DFT results

According to DFT (r2SCAN), hexagonal Rh9 Si2 Sn3 Zr3 (space group P6̄2m) has an average QTAIM atomic volume of Zr of 13.3 Å³, an average QTAIM atomic volume of Rh of 18.3 Å³, an average QTAIM atomic volume of Sn of 16.6 Å³ and an average QTAIM atomic volume of Si of 10.5 Å³. According to DFT (r2SCAN), tetragonal Al8 Mn4 Tm1 (space group I4/mmm) has an average QTAIM atomic volume of Tm of 15.8 Å³, an average QTAIM atomic volume of Mn of 18.6 Å³ and an average QTAIM atomic volume of Al of 13.6 Å³. At the DFT (r2SCAN) level, tetragonal Mg14 Sc1 Zn1 (space group P4/mmm) shows an average QTAIM atomic volume of Sc of 18.9 Å³, an average QTAIM atomic volume of Mg of 21.0 Å³ and an average QTAIM atomic volume of Zn of 37.9 Å³. At the r2SCAN+rVV10 level, Ba3BAsS7 (space group Pnma) shows an average QTAIM atomic volume of Ba of 26.6 Å³, an average QTAIM atomic volume of B of 4.7 Å³, an average QTAIM atomic volume of As of 13.6 Å³ and an average QTAIM atomic volume of S of 30.6 Å³.